Computed values

At the r2SCAN+rVV10 level, Mo(CO)₆ adsorbed on the clean TiN(100) surface (coverage 0.86 per nm², intact) shows a net atoms-in-molecules (Bader) charge on the adsorbate of -1.30 e and an adsorbate-induced work-function shift, Δφ of 1.04 eV. At the rev-vdW-DF2 level, PF adsorbed on the Si-terminated (112) surface of tetragonal MoSi₂ shows a net QTAIM charge on the adsorbate of -0.84 e, an adsorption-induced work function change at a coverage of one adsorbate per 1.24 nm² of 0.21 eV and a highest adsorbate normal-mode frequency (harmonic approximation) of 660 cm⁻¹. At the rev-vdW-DF2 level, Ru(0001) with adsorbed SiHOC(CH₃)(CHC(CH₃)(O)) shows a net QTAIM charge on the adsorbate of -0.37 e, an adsorption-induced work function change at a coverage of one adsorbate per 1.02 nm² of -0.73 eV and a highest adsorbate normal-mode frequency (harmonic approximation) of 3041 cm⁻¹. At the rev-vdW-DF2 level, CH2N(CH2)CH2C(CH2)O adsorbed on Cu(111) shows a net QTAIM charge on the adsorbate of -0.62 e, an adsorption-induced work function change at a coverage of one adsorbate per 0.9 nm² of -1.12 eV and a highest adsorbate normal-mode frequency (harmonic approximation) of 3158 cm⁻¹. At the rev-vdW-DF2 level, CCCHCHCC(ads) on Mo(111) shows a net QTAIM charge on the adsorbate of -3.01 e, an adsorption-induced work function change at a coverage of one adsorbate per 1.2 nm² of -0.04 eV and a highest adsorbate normal-mode frequency (harmonic approximation) of 3047 cm⁻¹. At the r2SCAN+rVV10 level, ZrCl₄(ads) on surface-fluorinated α-phase Al₂O₃(0001) with 15.3 bridging F per 100 Å² (coverage 0.73 per nm², intact) shows a net atoms-in-molecules (Bader) charge on the adsorbate of 0.03 e and a shift in the local vacuum level above the surface upon adsorption of 0.06 eV. At the r2SCAN+rVV10 level, MeSH adsorbed on bare CoSi2(111), ending in a Si-Co-Si trilayer (coverage 0.91 per nm², intact) shows a net atoms-in-molecules (Bader) charge on the adsorbate of 0.09 e and an adsorbate-induced work-function shift, Δφ of -0.87 eV. According to r2SCAN+rVV10, O₂ on a single free h-BN sheet (coverage 0.74 per nm², intact) has a net atoms-in-molecules (Bader) charge on the adsorbate of -0.01 e, a shift in the local vacuum level above the surface upon adsorption of 0.00 eV and an absolute value of the Hirshfeld magnetic moment on the adsorbate of 1.98 μB. According to r2SCAN+rVV10, GaEt3 adsorbed on fluorinated bixbyite In2O3(111), with 10.1 F per nm² (coverage 0.56 per nm², intact) (remark: the gap nearly closes, so it's sensitive to the cell and method; one of several forms of this termination; at best metastable, as a reacted form is lower in r2SCAN+rVV10) has a net atoms-in-molecules (Bader) charge on the adsorbate of 0.87 e, a shift in the local vacuum level above the surface upon adsorption of -1.61 eV and an absolute value of the Hirshfeld magnetic moment on the adsorbate of 1.01 μB. According to r2SCAN+rVV10, N₂H₄ on rutile-phase SnO₂(110) bearing 4.7 singly coordinated OH and 4.7 bridging OH per nm² (coverage 0.78 per nm², intact) has a net atoms-in-molecules (Bader) charge on the adsorbate of 0.06 e and a shift in the local vacuum level above the surface upon adsorption of -0.02 eV. At the r2SCAN+rVV10 level, AlMe2Cl adsorbed on β-Si3N4(0001) with 6.0 NH2 and 6.0 NH per nm² (coverage 0.67 per nm², intact) shows a net atoms-in-molecules (Bader) charge on the adsorbate of -0.01 e and a shift in the local vacuum level above the surface upon adsorption of 1.14 eV. According to r2SCAN+rVV10, EtCOOH adsorbed on hydroxylated monoclinic HfO2(-111), with 2.3 terminal OH and 2.3 bridging OH per nm² (coverage 0.76 per nm², intact) (remark: at best metastable, as a reacted form is lower in r2SCAN+rVV10) has a net atoms-in-molecules (Bader) charge on the adsorbate of -0.03 e and a shift in the local vacuum level above the surface upon adsorption of -0.39 eV.